Calculations on FeGdPt (Imma) (biaxial ε∥ = +1.2%, (001) plane) with DFT-PBE yield a DOS near EF (about ±0.2 eV) of 0.866 states/eV per atom, a spin polarization ratio near the Fermi energy of -49.68 %, a maximum local spin moment of 6.655 μB, an elastic strain energy of 2.917 meV/atom and a mean in-plane stress σ∥ (positive = tensile) of 2.190 GPa.